We ran PBEsol+DMFT on a (10-10) film of WRu5 (about 8 Å thick ({11-20} on the underlying hexagonal axes)) and found that its largest paramagnetic-state d-shell local moment at long times is 0.335 Bohr magnetons, its largest instantaneous d-electron local moment is 1.625 Bohr magnetons and its m*/m_band is 1.276.

We ran PBEsol+DMFT on a (001)-oriented MnGaGe surface in I4/mmm, tetragonal (11.5 Å film) and found that its largest paramagnetic-state d-shell local moment at long times is 2.169 Bohr magnetons and its largest instantaneous d-electron local moment is 2.745 Bohr magnetons.